DFT results

- tetragonal MgCo2IrC in P4/mmm, no. 123: DFT (r2SCAN) logarithmic derivative of the magnetic moment with respect to volume 1.50, bulk modulus of elasticity 186 GPa
- hexagonal V5Ge3 in P6_3/mcm, no. 193: DFT (r2SCAN) logarithmic derivative of the magnetic moment with respect to volume 3.88, bulk modulus of elasticity 122 GPa
- cubic GdPt4In in F-43m, no. 216: DFT (r2SCAN) logarithmic derivative of the magnetic moment with respect to volume 0.04, bulk modulus of elasticity 176 GPa
- CuMnCr4S8 in F-43m: DFT (r2SCAN) logarithmic derivative of the magnetic moment with respect to volume 0.44, bulk modulus of elasticity 93.1 GPa
- cubic Ba2PdScO6 in Fm-3m, no. 225: DFT (r2SCAN) logarithmic derivative of the magnetic moment with respect to volume 0.17, bulk modulus of elasticity 150 GPa
- rhombohedral BaLa2Ni9 in R-3m, no. 166: DFT (r2SCAN) logarithmic derivative of the magnetic moment with respect to volume 2.64, bulk modulus of elasticity 111 GPa
- rhombohedral Co3Ge2 in R-3m, no. 166: DFT (r2SCAN) logarithmic derivative of the magnetic moment with respect to volume 1.80, bulk modulus of elasticity 149 GPa
- rhombohedral Y3MnAu5 in R-3, no. 148: DFT (r2SCAN) logarithmic derivative of the magnetic moment with respect to volume 0.25, bulk modulus of elasticity 99.1 GPa
- monoclinic Y3ZnTe in C2/m, no. 12: r²SCAN+rVV10 logarithmic derivative of the magnetic moment with respect to volume 1.06, bulk modulus of elasticity 60.6 GPa
- hexagonal Sc2MgC in P6_3/mmc, no. 194: DFT (r2SCAN) logarithmic derivative of the magnetic moment with respect to volume 0.25, bulk modulus of elasticity 66.1 GPa
- tetragonal TiNi2Ir in P4/mmm, no. 123: DFT (r2SCAN) logarithmic derivative of the magnetic moment with respect to volume 3.35, bulk modulus of elasticity 239 GPa
- orthorhombic ordered V3Sn0.75Ge0.25 in Pmmm, no. 47: DFT (r2SCAN) logarithmic derivative of the magnetic moment with respect to volume 6.63, bulk modulus of elasticity 137 GPa
- orthorhombic Fe2Sn in Pnma, no. 62: DFT (r2SCAN) logarithmic derivative of the magnetic moment with respect to volume 0.78, bulk modulus of elasticity 104 GPa
- rhombohedral Ag7PdF12 in R-3, no. 148: DFT (r2SCAN) logarithmic derivative of the magnetic moment with respect to volume -0.65, bulk modulus of elasticity 32.2 GPa
- rhombohedral NaSr3PdO6 in R-3c, no. 167: DFT (r2SCAN) logarithmic derivative of the magnetic moment with respect to volume 0.09, bulk modulus of elasticity 103 GPa
- orthorhombic Gd2B3C2 in Cmmm, no. 65: DFT (r2SCAN) logarithmic derivative of the magnetic moment with respect to volume 0.04, bulk modulus of elasticity 145 GPa
- CoIn8 in P-62m: DFT (r2SCAN) logarithmic derivative of the magnetic moment with respect to volume 12.3, bulk modulus of elasticity 48.5 GPa
- cubic MnZn7 in Fm-3m, no. 225: DFT (r2SCAN) logarithmic derivative of the magnetic moment with respect to volume 0.97, bulk modulus of elasticity 90.9 GPa
- cubic Ti2FeIr in Fm-3m, no. 225: DFT (r2SCAN) logarithmic derivative of the magnetic moment with respect to volume 2.60, bulk modulus of elasticity 191 GPa
- hexagonal LaZnTl in P6_3/mmc, no. 194: DFT (r2SCAN) logarithmic derivative of the magnetic moment with respect to volume -2.36, bulk modulus of elasticity 56.8 GPa
- tetragonal NiPdPt4 in P4/mmm, no. 123: DFT (r2SCAN) logarithmic derivative of the magnetic moment with respect to volume 1.22, bulk modulus of elasticity 242 GPa
- tetragonal LaFe9Si4 in I4/mcm, no. 140: DFT (r2SCAN) logarithmic derivative of the magnetic moment with respect to volume 1.13, bulk modulus of elasticity 116 GPa
- La3Fe2N6 in I4/mmm: DFT (r2SCAN) logarithmic derivative of the magnetic moment with respect to volume 0.96, bulk modulus of elasticity 151 GPa
- tetragonal CoNiAl2 in P4/mmm, no. 123: DFT (r2SCAN) logarithmic derivative of the magnetic moment with respect to volume 1.91, bulk modulus of elasticity 177 GPa